Simulation summary

| crystal | symmetry | theory | remark | result |
|---|---|---|---|---|
| YSc2Au3 | P4/mmm | PET-OMat-S (machine-learned potential) | - | Voigt–Reuss–Hill shear modulus 25.53 GPa; polycrystalline Young's modulus (Hill) 70.26 GPa; C11 110.6 GPa; C12 85.47 GPa; C13 83.72 GPa; C33 122.9 GPa |
| RhPdAs | P4/nmm | PET-MAD-S 1.6 (machine-learned potential) | - | Voigt–Reuss–Hill shear modulus 32.23 GPa; polycrystalline Young's modulus (Hill) 90.49 GPa; C11 203.0 GPa; C12 146.7 GPa; C13 107.4 GPa; C33 288.9 GPa |
| Ga3NPSb | #156 | GGA-PBEsol | - | Voigt–Reuss–Hill shear modulus 29.45 GPa; polycrystalline Young's modulus (Hill) 78.27 GPa; C11 109.6 GPa; C12 61.36 GPa; C13 48.45 GPa; C33 153.8 GPa |
| BaBiAsO6 | P312 | MACE-MPA-0 (machine-learned potential) | - | Voigt–Reuss–Hill shear modulus 33.26 GPa; polycrystalline Young's modulus (Hill) 87.73 GPa; C11 177.6 GPa; C12 94.56 GPa; C13 38.05 GPa; C33 93.77 GPa |
| MgAl2Se4 | #121 | GGA-PBEsol | - | Voigt–Reuss–Hill shear modulus 17.97 GPa; polycrystalline Young's modulus (Hill) 46.68 GPa; C11 59.40 GPa; C12 46.10 GPa; C13 24.85 GPa |
| YLi4Ag | #216 | HSE | - | Voigt–Reuss–Hill shear modulus 5.40 GPa; polycrystalline Young's modulus (Hill) 15.24 GPa; C11 36.34 GPa; C12 24.57 GPa; C44 5.10 GPa; Poisson's ratio (Hill) 0.411 |
| La2GaSe | #166 | MACE-MPA-0 (machine-learned potential) | - | Voigt–Reuss–Hill shear modulus 21.92 GPa; polycrystalline Young's modulus (Hill) 58.01 GPa; C11 76.90 GPa; C12 35.65 GPa; C13 46.00 GPa; C33 86.67 GPa |
| Li4BaSb2 | #166 | SevenNet-0+D3(BJ) (machine-learned potential) | - | Voigt–Reuss–Hill shear modulus 17.01 GPa; polycrystalline Young's modulus (Hill) 43.79 GPa; C11 70.40 GPa; C12 27.46 GPa; C13 15.61 GPa; C33 55.08 GPa |
| Mo2IrRh | I4/mmm | MACE-MPA-0 (machine-learned potential) | - | Voigt–Reuss–Hill shear modulus 171.7 GPa; polycrystalline Young's modulus (Hill) 435.1 GPa; C11 477.7 GPa; C12 242.5 GPa; C13 205.3 GPa; C33 541.8 GPa |
| Cd3Zn2SeTe4 | #119 | Stillinger-Weber (force field) | - | Voigt–Reuss–Hill shear modulus 22.55 GPa; polycrystalline Young's modulus (Hill) 58.91 GPa; C11 81.42 GPa; C12 30.42 GPa; C13 39.56 GPa; C33 74.10 GPa |
| Nb2Zn | #139 | PET-OMat-S (machine-learned potential) | - | Voigt–Reuss–Hill shear modulus 54.62 GPa; polycrystalline Young's modulus (Hill) 145.5 GPa; C11 196.1 GPa; C12 145.1 GPa; C13 100.8 GPa; C33 218.0 GPa |
| CaSrSeTe | #160 | PET-MAD-S 1.6 (machine-learned potential) | - | Voigt–Reuss–Hill shear modulus 26.94 GPa; polycrystalline Young's modulus (Hill) 66.70 GPa; C11 75.65 GPa; C12 23.34 GPa; C13 28.22 GPa; C33 71.01 GPa |
| Ca3Fe2O5 | #71 | PET-OMat-S (machine-learned potential) | - | Voigt–Reuss–Hill shear modulus 52.06 GPa; polycrystalline Young's modulus (Hill) 131.7 GPa; Poisson's ratio (Hill) 0.265; longitudinal wave speed c_L in a polycrystal 6.419 km s⁻¹; polycrystalline shear wave velocity 3.630 km s⁻¹; elastic Debye temperature θ_D 509.8 K |
| VTaNbIr | #216 | PET-OMAD-S (machine-learned potential) | - | Voigt–Reuss–Hill shear modulus 97.78 GPa; polycrystalline Young's modulus (Hill) 256.2 GPa; C11 365.8 GPa; C12 154.8 GPa; C44 92.94 GPa; Poisson's ratio (Hill) 0.310 |
| LiInS2 | #115 | PET-OMat-S (machine-learned potential) | - | Voigt–Reuss–Hill shear modulus 17.60 GPa; polycrystalline Young's modulus (Hill) 45.94 GPa; C11 81.36 GPa; C12 16.08 GPa; C13 28.81 GPa; C33 48.42 GPa |
| B2NP | #160 | SevenNet-l3i5 (machine-learned potential) | doubtful: it relaxed to a cell whose proportions differ from the given one's by over 8% | Voigt–Reuss–Hill shear modulus 147.9 GPa; polycrystalline Young's modulus (Hill) 375.9 GPa; C11 405.0 GPa; C12 147.5 GPa; C13 169.8 GPa; C33 784.1 GPa |